Relaxed structures from a DFT study of Cu on Al's site at the Al core of the 30° Shockley partial in AlP (F-43m)

They can include metastable forms and reference structures, such as a clean host or a free molecule. Learned potentials proposed many of the starting structures, and made any amorphous part.

The defect in the dipole's cell (Al287CuP288, charge -2), relaxed in r2SCAN:
576
Lattice="20.7067 -18.9869 0.9243 19.6401 18.9869 -0.847 0 0 15.4947" pbc="T T T"
P 12.066 9.084 -0.361
Al 27.742 9.862 -0.307
P 16.602 5.922 -0.198
P 23.325 5.908 -0.172
Al 18.848 6.701 -0.168
Al 25.562 6.689 -0.227
P 18.816 9.073 -0.181
P 25.518 9.068 -0.23
Al 14.319 9.87 -0.245
Al 21.056 9.856 -0.178
P 14.344 12.242 -0.221
Al 23.285 13.016 -0.174
Al 23.413 3.528 -0.116
Al 16.674 3.554 -0.133
P 21.054 12.23 -0.143
Al 16.591 13.032 -0.149
P 16.657 15.404 -0.063
P 23.307 15.39 -0.1
Al 14.696 0.402 0.038
Al 21.294 0.379 0.027
Al 18.903 16.207 -0.043
P 12.532 -0.445 0.126
Al 25.95 -2.689 0.215
Al 12.556 -2.821 0.273
P 28.296 -6.696 0.371
Al 10.359 -6.084 0.448
P 30.55 -3.458 0.365
Al 30.538 -5.836 0.46
P 10.396 -3.755 0.453
P 8.1 -6.763 0.57
Al 5.881 -2.794 0.682
Al 32.808 -2.717 0.793
P 5.932 -0.409 0.816
Al 3.773 0.43 0.921
P 39.807 -0.404 1.024
Al 37.579 0.393 1.087
P 32.988 -0.364 1.173
P 4.087 2.786 1.16
Al 6.362 3.557 1.224
P 6.42 5.928 1.325
Al 33.289 3.601 1.408
P 33.348 5.972 1.451
Al 8.681 6.696 1.499
P 9.254 -0.593 1.614
P 11.03 2.716 1.609
P 31.078 2.902 1.554
P 13.216 5.918 1.649
Al 28.878 6.742 1.586
P 28.868 9.112 1.613
Al 10.941 9.91 1.554
Al 13.272 3.548 1.722
Al 26.769 3.523 1.696
P 26.669 5.92 1.707
Al 15.467 6.707 1.726
P 15.449 9.078 1.703
Al 24.406 9.851 1.715
P 24.396 12.226 1.747
P 28.958 -0.42 1.765
P 24.524 2.749 1.823
P 17.799 2.759 1.825
Al 20.044 3.54 1.834
P 19.968 5.913 1.776
Al 22.211 6.693 1.762
P 22.171 9.069 1.755
Al 17.695 9.865 1.754
P 17.708 12.238 1.789
Al 19.947 13.028 1.804
Al 24.671 0.363 1.886
P 20.001 15.402 1.887
Al 22.235 16.206 1.864
P 15.721 -0.399 2.028
P 22.419 -0.404 1.974
Al 11.36 0.386 1.981
Al 17.949 0.392 1.981
P 18.091 -16.216 2.125
Al 20.319 -15.417 2.088
P 20.329 -3.559 2.104
Al 15.854 -2.769 2.133
Al 22.571 -2.766 2.099
Al 30.991 0.611 2.15
P 20.391 -13.044 2.165
Al 22.629 -12.251 2.174
Al 15.929 -12.243 2.222
P 15.941 -9.871 2.248
P 22.656 -9.88 2.201
Al 18.171 -9.086 2.204
Al 24.901 -9.085 2.244
P 18.152 -6.716 2.188
P 24.895 -6.719 2.216
Al 20.388 -5.926 2.17
P 13.634 -3.573 2.231
P 27.103 -3.546 2.183
Al 29.338 -2.655 2.236
Al 13.675 -5.947 2.269
Al 27.14 -5.899 2.282
Al 9.225 -2.9 2.304
P 29.409 -9.906 2.382
Al 11.465 -9.118 2.375
P 11.454 -6.75 2.409
P 31.666 -6.693 2.427
Al 6.982 -5.983 2.517
Al 33.923 -5.928 2.63
P 6.998 -3.614 2.569
Al 7.243 0.397 2.625
P 33.979 -3.56 2.712
Al 36.24 -2.776 2.804
P 2.748 -0.404 2.868
Al 0.533 0.404 2.922
P 36.454 -0.408 2.999
Al 34.216 0.366 3.09
P 7.543 2.72 3.145
P 34.386 2.758 3.312
Al 32.229 6.733 3.406
Al 9.825 3.467 3.481
Al 30.022 3.653 3.523
P 9.819 5.86 3.464
P 29.988 6.017 3.522
P 12.066 9.081 3.513
Al 12.065 6.697 3.564
Al 25.56 6.704 3.637
P 25.523 9.082 3.644
Al 14.316 9.873 3.629
Al 27.751 9.876 3.561
P 27.849 2.738 3.667
P 14.407 2.753 3.698
Al 16.662 3.542 3.745
Al 23.407 3.535 3.74
P 16.596 5.913 3.677
P 23.327 5.914 3.7
Al 18.844 6.698 3.706
P 18.817 9.073 3.692
Al 21.059 9.859 3.695
P 14.336 12.248 3.654
P 21.066 12.237 3.729
Al 16.584 13.033 3.727
Al 23.301 13.028 3.699
Al 28.003 0.328 3.756
P 21.167 2.756 3.781
P 16.641 15.405 3.816
P 23.357 15.408 3.771
Al 18.886 16.206 3.834
P 19.083 -0.403 3.915
P 25.747 -0.401 3.892
Al 14.541 0.392 3.932
Al 21.309 0.385 3.891
P 21.432 -16.209 4.019
Al 23.677 -15.41 4.029
Al 19.209 -2.771 4.031
P 12.278 -0.409 4.047
Al 16.962 -15.427 4.074
P 17.038 -13.047 4.145
P 23.752 -13.039 4.114
Al 19.267 -12.253 4.109
P 19.289 -9.878 4.138
Al 21.528 -9.086 4.134
P 21.514 -6.716 4.116
Al 17.033 -5.934 4.127
Al 23.759 -5.923 4.137
P 16.98 -3.564 4.065
P 23.704 -3.56 4.063
Al 25.953 -2.752 4.083
Al 26.001 -12.249 4.177
P 26.036 -9.875 4.194
Al 14.823 -9.098 4.196
P 14.806 -6.728 4.189
P 28.3 -6.694 4.243
P 30.58 -3.467 4.238
Al 12.492 -2.777 4.152
P 12.6 -9.89 4.281
Al 28.287 -9.074 4.295
Al 10.306 -5.924 4.329
Al 30.548 -5.85 4.336
P 10.257 -3.513 4.342
P 8.094 -6.739 4.443
Al 5.956 -2.791 4.55
P 6.226 -0.414 4.642
Al 32.856 -2.752 4.659
Al 31.114 0.642 4.743
Al 3.958 0.397 4.767
P 39.746 -0.405 4.907
Al 37.525 0.397 4.971
P 4.12 2.767 5.025
P 33.191 -0.43 5.065
Al 6.381 3.546 5.081
P 6.429 5.92 5.187
Al 33.326 3.613 5.276
P 33.356 5.98 5.329
P 31.124 2.901 5.45
Al 8.685 6.694 5.367
Al 10.943 9.906 5.429
P 10.984 2.685 5.509
P 13.204 5.9 5.526
Al 28.878 6.754 5.471
P 28.865 9.119 5.487
Al 13.248 3.523 5.606
Al 26.738 3.536 5.588
P 19.969 5.914 5.649
P 26.668 5.921 5.569
Al 15.458 6.697 5.599
Al 22.209 6.693 5.635
P 15.445 9.071 5.574
P 22.17 9.067 5.629
Al 24.404 9.848 5.59
Al 17.692 9.861 5.626
P 24.39 12.221 5.626
P 17.804 2.76 5.696
P 24.507 2.755 5.692
Al 20.046 3.542 5.706
P 17.709 12.235 5.658
Al 19.949 13.028 5.673
P 20.006 15.403 5.749
Al 22.24 16.211 5.721
P 15.738 -0.406 5.84
P 29.183 -0.355 5.753
Al 17.959 0.393 5.825
Al 24.638 0.381 5.808
P 22.408 -0.406 5.851
P 18.076 -16.214 5.998
Al 20.308 -15.414 5.963
P 20.387 -13.04 6.039
Al 22.625 -12.242 6.049
Al 20.389 -5.926 6.047
P 20.328 -3.558 5.984
Al 15.854 -2.775 5.989
Al 22.569 -2.77 5.981
Al 15.937 -12.238 6.097
P 15.943 -9.867 6.128
P 22.657 -9.871 6.075
Al 18.173 -9.084 6.081
Al 24.904 -9.078 6.12
P 18.152 -6.713 6.068
P 24.903 -6.708 6.09
Al 13.678 -5.953 6.125
P 13.636 -3.581 6.063
P 27.125 -3.531 6.061
Al 29.376 -2.685 6.103
Al 11.235 0.375 6.065
Al 11.465 -9.122 6.216
P 11.456 -6.756 6.213
Al 27.153 -5.899 6.156
P 29.41 -9.908 6.253
P 31.667 -6.699 6.306
Al 6.977 -5.994 6.403
Al 9.196 -2.895 6.405
Al 33.922 -5.931 6.514
P 6.975 -3.63 6.482
P 33.973 -3.562 6.613
Al 36.234 -2.772 6.69
P 2.772 -0.396 6.671
Al 0.55 0.405 6.75
Al 7.117 0.42 6.715
P 36.43 -0.403 6.911
Al 34.2 0.409 7.027
P 7.504 2.755 7.042
P 9.205 -0.584 7.083
P 34.394 2.784 7.199
P 9.811 5.872 7.341
Al 32.227 6.748 7.281
Al 9.802 3.485 7.369
Al 30.007 3.627 7.387
P 29.994 5.997 7.391
Al 12.063 6.698 7.439
P 12.068 9.08 7.387
Al 27.742 9.861 7.439
P 27.821 2.781 7.546
P 16.6 5.923 7.549
Al 25.558 6.688 7.518
P 25.518 9.065 7.516
Al 14.32 9.868 7.502
P 14.346 12.24 7.527
Al 28.003 0.412 7.638
P 14.431 2.758 7.567
Al 23.403 3.535 7.631
Al 16.672 3.555 7.615
P 23.322 5.91 7.575
Al 18.846 6.703 7.58
P 18.815 9.074 7.566
Al 21.055 9.857 7.569
P 21.054 12.231 7.604
Al 16.593 13.031 7.598
Al 23.284 13.018 7.573
P 23.307 15.392 7.648
P 21.164 2.754 7.657
P 16.66 15.403 7.685
Al 18.906 16.208 7.705
P 19.056 -0.399 7.793
P 25.771 -0.391 7.752
Al 14.694 0.402 7.786
Al 21.293 0.383 7.776
P 21.438 -16.209 7.883
Al 23.684 -15.412 7.888
P 16.963 -3.556 7.941
P 23.713 -3.553 7.938
Al 19.197 -2.767 7.908
P 12.53 -0.445 7.874
Al 16.974 -15.42 7.956
P 17.041 -13.042 8.021
P 23.754 -13.04 7.978
Al 26.006 -12.258 8.045
Al 19.271 -12.249 7.986
P 19.294 -9.876 8.013
Al 21.531 -9.083 8.01
P 21.52 -6.713 7.99
Al 17.024 -5.928 8.002
Al 23.765 -5.92 8.013
Al 12.556 -2.822 8.02
Al 25.963 -2.749 7.967
P 26.036 -9.882 8.065
Al 14.813 -9.09 8.072
P 14.791 -6.716 8.066
P 28.296 -6.699 8.12
P 30.56 -3.469 8.12
P 12.581 -9.864 8.156
Al 28.287 -9.081 8.169
Al 10.358 -6.085 8.195
Al 30.543 -5.857 8.211
P 10.395 -3.756 8.2
P 8.1 -6.764 8.317
Al 5.881 -2.794 8.429
Al 32.827 -2.719 8.542
P 5.931 -0.409 8.563
Al 3.773 0.43 8.669
P 39.811 -0.404 8.771
Al 37.585 0.394 8.832
P 33.007 -0.366 8.914
P 4.087 2.786 8.907
Al 6.362 3.557 8.972
P 6.42 5.928 9.073
Al 33.305 3.608 9.16
P 33.349 5.976 9.2
Al 8.681 6.694 9.248
P 31.083 2.922 9.314
Al 28.883 6.748 9.348
Al 10.943 9.904 9.301
P 9.253 -0.593 9.362
P 11.03 2.716 9.357
P 13.216 5.918 9.398
P 28.867 9.115 9.362
Al 13.272 3.548 9.47
Al 26.746 3.538 9.519
P 19.967 5.914 9.523
P 26.672 5.921 9.451
Al 15.467 6.706 9.475
Al 22.208 6.694 9.514
P 15.449 9.078 9.451
P 22.171 9.069 9.502
Al 17.695 9.865 9.502
Al 24.405 9.853 9.461
P 17.708 12.238 9.537
P 24.395 12.226 9.492
P 29.002 -0.406 9.603
P 17.799 2.76 9.572
P 24.515 2.755 9.575
Al 20.042 3.542 9.585
Al 19.947 13.028 9.552
P 20.001 15.402 9.635
Al 22.235 16.206 9.612
P 22.43 -0.402 9.717
Al 11.359 0.386 9.729
Al 17.947 0.393 9.728
Al 24.669 0.383 9.701
Al 20.32 -15.415 9.835
P 15.72 -0.399 9.775
P 18.092 -16.215 9.872
P 20.392 -13.042 9.913
Al 22.63 -12.25 9.922
P 22.657 -9.878 9.949
P 18.154 -6.714 9.935
Al 20.391 -5.924 9.92
P 20.332 -3.556 9.852
P 27.101 -3.548 9.946
Al 15.854 -2.769 9.881
Al 22.575 -2.767 9.86
Al 31.065 0.645 9.926
Al 15.932 -12.241 9.971
P 15.942 -9.869 9.996
Al 18.173 -9.084 9.952
Al 24.902 -9.084 9.993
P 24.896 -6.715 9.966
Al 13.675 -5.947 10.016
Al 27.144 -5.911 10.036
P 13.634 -3.573 9.978
Al 29.344 -2.71 9.994
P 29.409 -9.907 10.131
Al 11.466 -9.117 10.124
Al 9.224 -2.9 10.052
P 11.454 -6.75 10.156
P 31.669 -6.7 10.176
Al 6.981 -5.983 10.264
P 6.997 -3.614 10.316
Al 33.925 -5.931 10.377
Al 7.243 0.397 10.373
P 33.982 -3.563 10.463
Al 36.245 -2.777 10.552
P 2.748 -0.404 10.616
P 36.463 -0.41 10.744
Al 0.533 0.405 10.671
Al 34.23 0.364 10.845
P 7.543 2.719 10.893
P 34.388 2.757 11.063
Al 9.825 3.466 11.229
P 9.819 5.859 11.212
Al 32.231 6.735 11.16
Al 30.023 3.657 11.3
P 29.99 6.02 11.278
Al 12.065 6.697 11.313
P 12.066 9.081 11.262
Al 27.751 9.877 11.313
P 14.407 2.753 11.445
P 27.848 2.751 11.444
P 16.596 5.913 11.425
P 23.327 5.913 11.447
Al 25.559 6.707 11.394
P 18.818 9.073 11.44
P 25.523 9.084 11.386
Al 14.317 9.873 11.377
Al 21.059 9.859 11.444
P 14.336 12.247 11.403
Al 23.301 13.028 11.446
P 21.167 2.756 11.527
Al 16.662 3.542 11.493
Al 23.407 3.534 11.517
Al 18.844 6.698 11.456
P 21.066 12.237 11.477
Al 16.584 13.033 11.475
P 23.357 15.408 11.519
Al 28.001 0.347 11.631
Al 21.312 0.386 11.646
P 16.641 15.405 11.566
Al 18.885 16.206 11.582
P 19.085 -0.403 11.656
P 25.749 -0.396 11.666
Al 14.541 0.393 11.68
P 21.432 -16.208 11.767
Al 16.964 -15.427 11.823
Al 23.677 -15.41 11.776
P 16.981 -3.563 11.812
P 23.705 -3.556 11.817
Al 19.21 -2.769 11.782
P 12.278 -0.409 11.794
P 17.039 -13.046 11.893
P 23.752 -13.039 11.861
Al 19.268 -12.252 11.857
Al 26.001 -12.248 11.925
P 19.29 -9.877 11.886
P 26.036 -9.875 11.941
Al 14.823 -9.097 11.945
Al 21.528 -9.084 11.883
P 14.807 -6.727 11.936
P 21.515 -6.715 11.864
Al 17.034 -5.933 11.875
Al 23.76 -5.92 11.892
Al 12.492 -2.776 11.899
Al 25.954 -2.746 11.862
P 12.6 -9.889 12.03
Al 28.287 -9.074 12.044
P 28.3 -6.694 11.996
P 30.572 -3.465 11.99
Al 10.306 -5.924 12.077
Al 30.548 -5.848 12.081
P 10.258 -3.512 12.089
P 8.094 -6.737 12.19
Al 5.956 -2.791 12.298
Al 32.854 -2.748 12.406
P 6.226 -0.414 12.39
Al 3.958 0.397 12.515
Al 31.091 0.605 12.523
P 39.746 -0.405 12.656
Al 37.524 0.396 12.722
P 33.198 -0.431 12.808
P 4.119 2.767 12.772
Al 6.381 3.546 12.829
P 6.429 5.921 12.935
Al 33.315 3.609 13.027
P 33.358 5.978 13.078
Al 8.685 6.695 13.114
P 31.124 2.884 13.206
Al 28.875 6.753 13.234
P 28.867 9.121 13.236
Al 10.941 9.91 13.175
P 10.985 2.686 13.256
P 13.204 5.9 13.275
P 26.664 5.932 13.315
Al 15.459 6.697 13.347
P 15.445 9.071 13.322
Al 24.405 9.847 13.337
P 24.515 2.748 13.445
P 17.805 2.759 13.443
Al 13.248 3.523 13.354
Al 26.756 3.541 13.409
P 19.971 5.913 13.396
Al 22.212 6.691 13.386
P 22.171 9.067 13.376
Al 17.693 9.861 13.374
P 17.709 12.234 13.406
P 24.391 12.22 13.372
Al 19.949 13.028 13.42
P 29.187 -0.31 13.549
Al 20.049 3.54 13.458
P 20.005 15.402 13.497
Al 22.24 16.21 13.469
P 15.739 -0.405 13.586
P 22.406 -0.403 13.594
Al 17.961 0.392 13.571
Al 24.657 0.365 13.627
P 18.076 -16.215 13.747
Al 20.308 -15.415 13.711
P 20.328 -3.558 13.731
Al 15.855 -2.774 13.736
Al 22.57 -2.763 13.742
P 20.387 -13.041 13.787
Al 15.936 -12.239 13.845
Al 22.625 -12.242 13.796
P 22.658 -9.872 13.822
Al 18.173 -9.084 13.828
P 18.151 -6.714 13.815
P 24.905 -6.706 13.839
Al 20.388 -5.925 13.797
P 13.636 -3.581 13.81
P 27.127 -3.518 13.819
Al 29.361 -2.61 13.842
Al 11.236 0.375 13.813
P 15.943 -9.867 13.876
Al 24.904 -9.075 13.868
Al 13.679 -5.952 13.873
Al 27.152 -5.88 13.908
P 29.41 -9.907 14.001
Al 11.466 -9.121 13.966
P 11.457 -6.755 13.961
P 31.664 -6.694 14.053
Al 6.977 -5.994 14.151
P 6.975 -3.629 14.23
Al 9.196 -2.895 14.153
Al 33.919 -5.928 14.262
P 33.968 -3.561 14.361
Al 36.228 -2.772 14.437
P 2.771 -0.397 14.419
Al 0.549 0.404 14.499
Al 7.118 0.42 14.462
P 36.424 -0.403 14.661
P 9.206 -0.584 14.83
Al 34.189 0.406 14.782
P 7.504 2.756 14.789
P 34.392 2.782 14.947
Al 32.221 6.747 15.029
Al 9.802 3.485 15.117
Al 29.942 3.596 15.135
P 9.811 5.873 15.088
P 30.001 5.984 15.138
Al 12.062 6.701 15.186
P 27.817 2.71 15.287
P 14.431 2.757 15.315
Cu 27.961 0.416 15.35
P 21.167 2.752 15.405
P 19.053 -0.4 15.539
P 25.816 -0.375 15.507
P 21.437 -16.209 15.631
Al 23.683 -15.412 15.636
Al 16.969 -15.423 15.704
P 23.754 -13.041 15.726
Al 19.268 -12.252 15.733
P 21.516 -6.721 15.737
Al 17.023 -5.928 15.75
P 16.962 -3.557 15.688
P 23.712 -3.563 15.685
Al 19.196 -2.767 15.654
P 17.04 -13.044 15.769
Al 26.006 -12.258 15.792
P 19.292 -9.879 15.76
P 26.037 -9.882 15.812
Al 14.813 -9.089 15.819
Al 21.528 -9.087 15.757
P 14.791 -6.716 15.813
Al 23.758 -5.919 15.761
P 12.584 -9.863 15.904
Al 28.286 -9.075 15.915
